Ge1 N1 Sc2 Ti1 (space group P4/mmm) was studied in PET-OMat-S (machine-learned potential), where its ΔE_f equals -1.10 eV per atom. Within HSE, Sr2NiCu (space group Amm2) is found to have a ΔE_f of 0.00 eV per atom. Within r²SCAN+rVV10, Hg1 Se2 Sn1 (space group P6_3mc) is found to have a ΔE_f of -0.20 eV per atom. Cu2 Hg2 In2 S3 Te3 (space group P1) was studied in PBEsol+D3(BJ) (remark: doubtful: it includes the strain energy of another functional's geometry), where its ΔE_f equals -0.23 eV per atom. Nb2 O7 Pb2 (space group C2/m) was studied in LAK (remark: doubtful: it includes the strain energy of another functional's geometry), where its ΔE_f equals -2.49 eV per atom. V5Pt (space group Cmmm) was studied in HSE, where its ΔE_f equals -0.33 eV per atom. Al1 Mg1 Zn1 (space group P-62m) was studied in WC, where its ΔE_f equals -0.06 eV per atom. O4 Sc1 Ta1 (space group I4_1/amd) was studied in GGA-PBEsol, where its ΔE_f equals -3.06 eV per atom. Ru1 Ti1 V2 (space group F-43m) was studied in vdW-DF-C09, where its ΔE_f equals -0.30 eV per atom. Ba1 H3 In3 Sn3 Sr2 (space group R3) was studied in MS0 (remark: doubtful: it includes the strain energy of another functional's geometry), where its ΔE_f equals -0.49 eV per atom. Within r²SCAN, Al2 As1 In1 P2 (space group Imm2) is found to have a ΔE_f of -0.59 eV per atom. Within vdW-DF-cx, Ag2 S2 Te2 Ti1 Zn1 (space group Fmm2) (remark: doubtful: it includes the strain energy of another functional's geometry) is found to have a ΔE_f of -0.44 eV per atom. F2 O6 Sc1 Se2 Y1 (space group Pm) was studied in r²SCAN, where its ΔE_f equals -2.51 eV per atom. Within AM05, As5 B1 Ga4 (space group R3m) (remark: doubtful: it includes the strain energy of another functional's geometry) is found to have a ΔE_f of -0.15 eV per atom. HfZr2SeS5 (space group Cm) was studied in r²SCAN+D3(BJ), where its ΔE_f equals -1.83 eV per atom. Br2 Cl2 Cs2 Pt1 (space group Pmm2) was studied in HSE, where its ΔE_f equals -1.47 eV per atom. Hg4 S1 Se4 Zn1 (space group Imm2) was studied in r²SCAN, where its ΔE_f equals -0.36 eV per atom. SrNiCuAl (space group R3m) was studied in SCAN, where its ΔE_f equals -0.34 eV per atom. ordered In0.75Al0.25Sb (space group R3m) was studied in r²SCAN, where its ΔE_f equals -0.24 eV per atom. Within r²SCAN, Al2CTe (space group I-42d) is found to have a ΔE_f of -0.29 eV per atom. Lu2Ga (space group I4/mmm) was studied in optPBE-vdW, where its ΔE_f equals -0.37 eV per atom. Within N12, Ga2 In3 P4 Sb1 (space group Cm) is found to have a ΔE_f of -0.21 eV per atom. Within GGA-PBEsol, Ag2 Cu3 In1 (space group P-62m) is found to have a ΔE_f of 0.08 eV per atom. Within SCAN, B4 Mo1 (space group P6_3/mmc) (remark: doubtful: it includes the strain energy of another functional's geometry) is found to have a ΔE_f of -0.22 eV per atom.